Simulation summary

Calculations on SrNiCu2 (10-10) [R-3m] (film 5.9 angstroms in thickness) with PET-OMat-S (machine-learned potential) yield a surface energy of 1.2 J/m^2. Calculations on CrRu2 (100) [C2/m] (film 13.9 angstroms in thickness) with HSEsol (remark: doubtful: it includes the strain energy of another functional's geometry) yield a surface energy of 3.2 J/m^2.